Calculated properties

PBE+D3(BJ) run on Mo₂S₇SeV₂ in No. 6, -3% uniaxial strain along [001] finished: first-shell V bond distance (max.) = 2.345 Å, strain averaged over the two transverse directions = 0.186 %
PBEsol run on Nb₂O₈TiV in No. 8, -2.4% biaxial strain in the (001) plane finished: first-shell V bond distance (max.) = 2.238 Å, strain component in the direction normal to (001) = 1.945 %
PBE+D3(BJ) run on InSe₄V in No. 31 finished: first-shell V bond distance (max.) = 2.548 Å
PBE run on AgBiO₁₂V₄ in No. 2, +3% uniaxial strain along [010] finished: first-shell V bond distance (max.) = 1.998 Å, strain averaged over the two transverse directions = -1.217 %
r²SCAN run on N₆Nb₂Ti₃V in No. 38, -1.5% biaxial strain in the (001) plane finished: first-shell V bond distance (max.) = 2.090 Å, strain component in the direction normal to (001) = 0.863 %
PBEsol run on NiV2O6 in P-1, -1% uniaxial strain along [001] finished: first-shell V bond distance (max.) = 1.983 Å, strain averaged over the two transverse directions = 0.263 %
PBE run on Se₄TaV in No. 65, -0.75% uniaxial strain along [001] finished: first-shell V bond distance (max.) = 2.603 Å, strain averaged over the two transverse directions = 0.218 %
r²SCAN run on Ta2VNb3C6 in C2/m, +2.25% biaxial strain in the (100) plane finished: first-shell V bond distance (max.) = 2.236 Å, strain component in the direction normal to (100) = -0.853 %
PBEsol run on Cs₄S₅V₂ in No. 8, -2.4% biaxial strain in the (010) plane finished: first-shell V bond distance (max.) = 2.167 Å, strain component in the direction normal to (010) = 1.579 %
r²SCAN run on O₁₀Ta₃V in No. 6, at 10 GPa finished: first-shell V bond distance (max.) = 1.727 Å, volume change = -4.408 %
PBE+D3(BJ) run on S₂Se₄Sn₂V in No. 8, +1.5% biaxial strain in the (001) plane finished: first-shell V bond distance (max.) = 2.583 Å, strain component in the direction normal to (001) = -1.841 %
LDA run on WVO4 in Cmmm, +1% biaxial strain in the (001) plane finished: first-shell V bond distance (max.) = 1.927 Å, strain component in the direction normal to (001) = -0.790 %
PBE+D3(BJ) run on vanadium dichloride (VCl₂) in No. 12, +0.75% biaxial strain in the (001) plane finished: first-shell V bond distance (max.) = 2.464 Å, strain component in the direction normal to (001) = -0.605 %
PBE run on O₄TiV in No. 7, +2.25% biaxial strain in the (001) plane finished: first-shell V bond distance (max.) = 2.093 Å, strain component in the direction normal to (001) = -1.457 %
PBEsol run on O₄RuV in No. 65, -1% biaxial strain in the (001) plane finished: first-shell V bond distance (max.) = 1.889 Å, strain component in the direction normal to (001) = 1.068 %